Simulation summary

ωB97M-V//ωB97X-D3(BJ) run on gaseous CoCp(CO)(CNMe), name: carbonyl(cyclopentadienyl)(methyl isocyanide)cobalt (remark: not checked against measurements; spin-contaminated) finished: anion VDE = 1.14 eV
r²SCAN-D4//ωB97X-D3(BJ) run on gaseous MnCp(CO)(NH3), name: ammine(carbonyl)(cyclopentadienyl)manganese (remark: not checked against measurements) finished: VDE of the anionic complex of weakly interacting fragments = 1.35 eV
CCSD(T)//ωB97X-D3(BJ) run on gaseous FeI2(CO)2, name: dicarbonyldiiodoiron (remark: not checked against measurements; probably a little low, as the bonds to iodine come out too short) finished: anion VDE = 3.18 eV
PBE0-D3(BJ)//ωB97X-D3(BJ) run on gaseous Co(CO)2(NO)(NCMe), name: (acetonitrile)dicarbonyl(nitrosyl)cobalt (remark: not checked against measurements) finished: VDE of the anionic complex of weakly interacting fragments = 2.53 eV